formula, space group, case, theory, remark, result
Si, "Fd-3m, cubic", "in shear on (111) along [-1-12], other stresses relaxed", r²SCAN, -, "lowest phonon frequency (over a small supercell's wavevectors without the translations, negative if imaginary, at 14% shear strain) 3.93 THz; lowest phonon frequency (over a small supercell's wavevectors without the translations, negative if imaginary, at 21% shear strain) 3.32 THz"
LiTaO3, R3c, "LiNbO3-type structure, in tension along [10-11], other stresses relaxed", r²SCAN, past the first instability in r2SCAN, "lowest phonon frequency (over a small supercell's wavevectors without the translations, negative if imaginary, at 15% tensile strain) 2.22 THz; lowest phonon frequency (over a small supercell's wavevectors without the translations, negative if imaginary, at 17.5% tensile strain) 2.05 THz"
InP, F-43m, "in tension along [111], other stresses relaxed", r²SCAN, -, "lowest phonon frequency (over a small supercell's wavevectors without the translations, negative if imaginary, at 15% tensile strain) 1.54 THz"
RuAl, Pm-3m, "under a constant hydrostatic tension of 2 GPa, in shear on (110) along [001], other stresses relaxed, stress and strain counted from the hydrostatic state", r²SCAN, "run without spin, though a magnetic state lies lower at the highest stress", "lowest phonon frequency (over a small supercell's wavevectors without the translations, negative if imaginary, at 14% shear strain) 1.97 THz; lowest phonon frequency (over a small supercell's wavevectors without the translations, negative if imaginary, at 17.5% shear strain) 0.99 THz"
CoSi2, "Fm-3m, cubic", "fluorite-type structure, in tension along [111], other stresses relaxed", r²SCAN, the structure may change to another form before the highest stress; past the first instability in r2SCAN, "lowest phonon frequency (over a small supercell's wavevectors without the translations, negative if imaginary, at 25% tensile strain) -1.46 THz; lowest phonon frequency (over a small supercell's wavevectors without the translations, negative if imaginary, at 30% tensile strain) -3.43 THz"
WSi2, "I4/mmm, tetragonal", "C11b structure, under a constant hydrostatic tension of 2 GPa, in tension along [001], other stresses relaxed, stress and strain counted from the hydrostatic state", r²SCAN, -, "lowest phonon frequency (over a small supercell's wavevectors without the translations, negative if imaginary, at 7.5% tensile strain) 2.15 THz"
Ga2O3, "C2/m, monoclinic", "β-gallia-type structure, axes b < c < a, β = 104°, in tension along [010], other stresses relaxed", r²SCAN, -, "lowest phonon frequency (over a small supercell's wavevectors without the translations, negative if imaginary, at 5% tensile strain) 3.17 THz; lowest phonon frequency (over a small supercell's wavevectors without the translations, negative if imaginary, at 7.5% tensile strain) 2.72 THz"
Ru, P63/mmc, "in biaxial tension in (0001), equal strains in the plane, free along its normal", r²SCAN, -, "lowest phonon frequency (over a small supercell's wavevectors without the translations, negative if imaginary, at 10% biaxial strain) 1.62 THz"
GaN, "P63mc, hexagonal", "wurtzite structure, in shear on (0001) along [2-1-10], other stresses relaxed", r²SCAN, -, "lowest phonon frequency (over a small supercell's wavevectors without the translations, negative if imaginary, at 28% shear strain) 2.04 THz"
Ir, Fm-3m, "in shear on (110) along [001], other stresses relaxed", r²SCAN, past the first instability in r2SCAN, "lowest phonon frequency (over a small supercell's wavevectors without the translations, negative if imaginary, at 14% shear strain) -1.66 THz; lowest phonon frequency (over a small supercell's wavevectors without the translations, negative if imaginary, at 21% shear strain) -3.83 THz"
Ge, "Fd-3m, cubic", "under a constant hydrostatic pressure of 4 GPa, in shear on (111) along [11-2], other stresses relaxed, stress and strain counted from the hydrostatic state", r²SCAN, -, "lowest phonon frequency (over a small supercell's wavevectors without the translations, negative if imaginary, at 21% shear strain) 1.96 THz"
MoSi2, "I4/mmm, tetragonal", "C11b structure, in compression along [100], other stresses relaxed", r²SCAN, past the first instability in r2SCAN, "lowest phonon frequency (over a small supercell's wavevectors without the translations, negative if imaginary, at 12% compressive strain) -3.40 THz; lowest phonon frequency (over a small supercell's wavevectors without the translations, negative if imaginary, at 14% compressive strain) -5.49 THz"
HfO2, "P21/c, monoclinic", "baddeleyite structure, axes a < b < c, β = 100°, in biaxial tension in (100), equal strains in the plane, free along its normal", r²SCAN, -, "lowest phonon frequency (over a small supercell's wavevectors without the translations, negative if imaginary, at 4.8% biaxial strain) 2.39 THz"
InSb, "F-43m, cubic", "in tension along [111], other stresses relaxed", r²SCAN, -, "lowest phonon frequency (over a small supercell's wavevectors without the translations, negative if imaginary, at 15% tensile strain) 1.17 THz"
TaN, "P-6m2, hexagonal", "WC-type structure, in uniaxial strain normal to (0001), lateral lattice held", r²SCAN, past the first instability in r2SCAN, "lowest phonon frequency (over a small supercell's wavevectors without the translations, negative if imaginary, at 15% tensile strain) -1.78 THz; lowest phonon frequency (over a small supercell's wavevectors without the translations, negative if imaginary, at 18% tensile strain) -7.21 THz; lowest phonon frequency (over a small supercell's wavevectors without the translations, negative if imaginary, at 27% tensile strain) -13.77 THz"
GaAs, "F-43m, cubic", "in uniaxial strain normal to (110), lateral lattice held", r²SCAN, -, "lowest phonon frequency (over a small supercell's wavevectors without the translations, negative if imaginary, at 21% tensile strain) 1.04 THz"